Calculated properties

Compound & Space group & Case & Functional & Result \\
\hline
ScAlO₃ & R3m, rhombohedral & - & DD-r²SCANH & theoretical band gap 7.21 eV \\
Cd7Se6Br2 & P-4m2 & - & r²SCAN+D4, averaged at 300 K & average hole effective mass 1.04 m₀ \\
NaRhO2 & R-3m & temperature: 300, grain: 20 & Boltzmann equation in PET-MAD, on a structure that the potential relaxed and DFT didn't & fractional contribution of the wave-like channel to κph at T = 300 K from the BTE using a machine-learning potential (MLP) 0.0 %; MLIP-BTE ratio of four-phonon to total scattering for heat-conducting modes at T = 300 K 10 %; thermal-conductivity-weighted median phonon mean free path at 300 K from the BTE with a machine-learning interatomic potential 66.6 nm; average lattice thermal conductivity at 300 K for a grain size of 20 nm (BTE, machine-learning potential) 10.52 W m-1 K-1 \\
PaWBeB & P2₁2₁2₁, orthorhombic & - & r²SCAN & ΔHf -0.16 eV atom⁻¹ \\
CaTh₂N₂F₄ & I4/mmm, tetragonal & - & r²SCAN & atomic volume 15.3 Å3/atom \\
Hg₂GeS₄ & I4̄2m, tetragonal & - & Boltzmann equation in r²SCAN & r²SCAN-calculated mean κph at 300 K 0.58 W m-1 K-1 \\
K₃B₆O₁₀Cl & R3m, rhombohedral & gap: HSE06, wavelength: 532, thickness: 500 & r²SCAN with independent particles and HSE06's gap, at 532 nm & refractive index n at 532 nm (below the direct band gap) 1.58; refractive-index anisotropy Δn at 532 nm (when below the direct energy gap) 0.041 \\
In(NO₃)₂F & P1̄, triclinic & - & the Bethe-Salpeter equation (on r²SCAN's bands) & BSE binding energy of the lowest singlet exciton 3.620 eV; energy difference ΔE between the lowest bright exciton and the lowest singlet state 2108 meV; total oscillator strength density of the lowest-lying bright exciton 0.14 per nm³; oscillator strength of the first bright exciton along its strongest polarization direction 0.4 per nm³; E(S1) − E(T1) 524.3 meV \\
NaSbS₂ & Cc, monoclinic & - & r²SCAN+rVV10 & net magnetization 0.00 μB/atom \\
Nb₃Os & Fm3̄m, cubic & - & r²SCAN & net magnetization 0.00 μB/atom \\
full-Heusler Fe₂VAl & - & - & r²SCAN & atomic volume 11.3 Å3/atom \\
Cs₂LiAlAs₂ & Ibam, orthorhombic & - & r²SCAN+rVV10, under hydrostatic pressure & B (hydrostatic compression) 24 GPa \\